Task: estimate the r2SCAN meta-GGA result for FeIr5 intermetallic (space group Cmmm).
Answer: volume per atom 14.0 Å³ per atom

Task: estimate the a learned potential, on a structure that the potential relaxed and DFT didn't result for the barium gallium silicide BaGaSi5 (space group Pnma).
Answer: MLIP-relaxed volume (no DFT relaxation) 20.40 Å³ per atom, formation energy from a machine-learning potential on its own relaxed structure without DFT relaxation -0.195 eV/atom and ML-potential decomposition energy (negative if stable, structure relaxed by the potential and not by DFT) 28 meV/atom

Task: estimate the r2SCAN+rVV10 result for the (100) surface of SeO2 (space group P42/mbc).
Answer: surface energy per unit area 0.45 J m⁻²

Task: estimate the r2SCAN meta-GGA result for the lithium bismuth sulfide LiBiS2 (space group P3m1).
Answer: volume per atom 23.5 Å³ per atom

Task: estimate the r2SCAN meta-GGA result for the platinum beryllium silicide PtBeSi (space group Pnma).
Answer: density 9.86 g/cm^3, energy relative to competing phases 151 meV/atom, atomization energy per atom 5.14 eV/atom and DOS(EF) 0.22 per eV per atom

Q: What does Boltzmann equation in r2SCAN+rVV10 give for the tin sulfide Sn3S4 (space group C2/m)?
A: The ratio of coherence conductivity κc to total lattice thermal conductivity κL at 300 K (BTE with the r2SCAN functional) is 13.65 %, the max/min LTC anisotropy at 300 K (DFT-r2SCAN + BTE) is 3.85, the lowest directional κL at 300 K (r2SCAN, phonon BTE) is 0.57 W/mK, the mean fractional phonon linewidth at T = 300 K from r²SCAN Boltzmann transport calculations is 5.11 % and the BTE-calculated mean phonon thermal conductivity κph at 300 K using the r²SCAN functional is 1.33 W/mK.

Task: estimate the HSE06 hybrid DFT result for LiInSeS (space group P3m1) (carriers: electrons).
Answer: smallest HSE06 direct gap between the first and second conduction bands near the band edge (up to 5 eV) 2.76 eV

Q: What does r2SCAN+rVV10 give for a (010) slab of Cd3SiAs3 (space group P2/c)?
A: The E_vac − EF is 4.36 eV.

Q: What does Ziman's formula (on r2SCAN's electron-phonon coupling, with PBEsol's spin-orbit correction) give for MgZrSb (space group I4/mmm)?
A: The phonon-limited TCR at 300 K (r2SCAN, including any SOC correction) is 0.360 % per K.

Task: estimate the r2SCAN meta-GGA result for NH4AlGeO4 (space group Cc).
Answer: volume per atom 10.0 Å³ per atom

Q: What does r2SCAN meta-GGA give for Ir2TeO6 (space group P4_2/mnm)?
A: The magnetization M is 0.00 μ_B/atom.

Task: estimate the r2SCAN meta-GGA result for the strontium hafnium zirconium nitride SrHfZr2N4 (space group R-3m).
Answer: ΔHf -1.76 eV/atom